First-principles data

Crystal  Symmetry  Case  Theory  Surface energy [J/m²]
SnCd14Te16  Cm  (010) surface  r2SCAN+rVV10  0.4
BeZnTe2  Cmmm  (110) surface  DFT (r2SCAN)  0.2